Simulation summary

DFT-r2SCAN gives monoclinic Al7Ga3Se15 [Cc, No. 9] a volume of 25.4 Å³ per atom.
r2SCAN+rVV10 predicts that SiS2F12 [Pnnm] has a volume of 13.1 Å³ per atom.
r2SCAN+U predicts that orthorhombic Cu3NaO2 [Ibam, No. 72] has a volume of 12.8 Å³ per atom.
DFT (LDA) gives orthorhombic In3PtRh2Zr2Sc [Amm2, No. 38] a volume of 18.2 Å³ per atom.